First-principles data

formula & space group & system & method & remark & result & experimental value \\
\hline
Hg3Cd4S6Se & R3m & - & HISS & - & calculated widest band gap in the vicinity of the Fermi level 1.007 eV; calculated HOMO-LUMO energy gap ΔE_HL 1.007 eV & - \\
CaLaPt4 & F-43m & Au substituting for Pt, 1 in 16 & OFR2 & doubtful: it includes the strain energy of another functional's geometry & energy of substitution 0.6 eV & - \\
AlAuCaSr & Amm2 & neutral Ca vacancy (V_Ca), pure-element reservoirs, 24-atom supercell & GGA-PBEsol & - & energy of formation 1.9 eV & - \\
CdNiF6 & R-3 & neutral Ni self-interstitial (Ni_i), 32-atom simulation cell & r²SCAN & - & displacement d_max of the most displaced host atom 0.486 Å & - \\
Al4C3 & C2/m & - & r²SCAN & - & D_calc 2.988 g cm⁻³; average nearest-neighbour interatomic distance 1.961 Å; mean separation ⟨d⟩ between aluminum and its 4 closest neighbors 2.054 Å & Al4C3 (R-3m): density 2.99 g/cm³ (theoretical density) \\
PbSr4S5 & I4/mmm & (1 0 0) face, d_slab = 8.4 Å & HISS & - & calculated minimum direct band gap 2.900 eV & - \\
Cu2SrGeS4 & P3221 & - & HSE & - & calculated widest band gap in the vicinity of the Fermi level 2.423 eV; calculated HOMO-LUMO energy gap ΔE_HL 2.423 eV & Cu2SrGeS4 (trigonal): band gap 2.8 eV \\
In2Au & I4/mcm & - & PET-MAD-S 1.6 (machine-learned potential) & - & Voigt–Reuss–Hill shear modulus 9.81 GPa; VRH-averaged elastic modulus E 27.79 GPa; elastic tensor component C11 95.39 GPa; elastic tensor component C12 43.00 GPa; elastic tensor component C13 49.45 GPa; elastic tensor component C33 53.04 GPa & - \\
ZnTl2SiTe4 & I-42m & (1 0 0) face, d_slab = 16.7 Å & DFT-LDA & - & ionisation energy 5.6 eV & - \\
Heusler Co2TiSi & - & (1 1 0) face, d_slab = 6.0 Å & GGA-PBEsol & - & work function φ 4.4 eV & - \\
CoFe2 & - & (001) film, ~12 Å thick ({110} of the parent cubic lattice), outermost Fe replaced by Mn & vdW-DF-C09 & - & DOS within ~0.2 eV of E_F 1.498 states/eV per atom; spin polarization near the Fermi level 13.33 %; maximum spin magnetic moment on a single atom 2.409 μ_B & - \\
BiSn6Ni & C2/m & (1 1 0) face, d_slab = 3.4 Å & r²SCAN & - & γ_surf 0.6 J/m² & - \\
beta-AuTi3 & Pm-3n & Na incorporated on the Au sublattice (Na_Au), on 1 of 8 sublattice sites & GAM & doubtful: it includes the strain energy of another functional's geometry & energy of substitution 3.9 eV & - \\
Pt2CoZr & I4/mmm & - & EAM (force field) & without LO-TO splitting & highest-frequency Γ mode without LO–TO splitting 231 1/cm & - \\
BiAg5Ba2S6 & C2/m & As incorporated on the S sublattice (As_S) (next to 3 Ag, 2 Ba and 1 Bi), dopant: As, 8.33% & HSE & doubtful & cell spin magnetic moment 0.000 μ_B; maximum spin magnetic moment on a single atom 0.000 μ_B & - \\
SnTa2Se4 & Imm2 & (1 0 0) face, d_slab = 8.5 Å & GGA-PBEsol & - & γ_surf 1.0 J/m² & - \\
cuprite (Cu2O) & - & - & HSE & - & calculated widest band gap in the vicinity of the Fermi level 2.034 eV; calculated HOMO-LUMO energy gap ΔE_HL 2.034 eV & band gap 2.1 eV (298 K) \\
Zr5Sb3 & P63/mcm & neutral antisite Sb on the Zr sublattice (Sb_Zr) (8-fold site), 48-atom simulation cell & r²SCAN & - & mean outward relaxation of the nearest neighbours around the defect 0.058 Å; displacement d_max of the most displaced host atom 0.143 Å & - \\
Sc6SeS5 & C2/m & - & GGA-PBEsol & without LO-TO splitting & highest-frequency Γ mode without LO–TO splitting 372 1/cm & - \\
SnAg2MgSe4 & I-42m & Pb incorporated on the Ag sublattice (Pb_Ag), on 1 of 10 sublattice sites & GGA-PBEsol & - & energy of substitution 0.4 eV & - \\
Ga5As4Sb & I-4 & Cd substituting for Ga (next to 4 As), 1 in 20 & r²SCAN & - & a 9.130 Å; lattice parameter c 5.776 Å; avg. dopant–NN distance (4 neighbors) 2.603 Å; relative variation of the volume per atom 0.949 % & - \\
Pb4MgSe5 & C2/m & - & GGA-PBEsol & - & B_0 54 GPa & - \\
Lu6PS4 & Cmcm & - & HSE & - & calculated E_g 0.0 eV & - \\
Nb2HfC3 & P-3m1 & (10-10) face, d_slab = 11.0 Å & MS-PBEl & - & work function φ 4.0 eV & - \\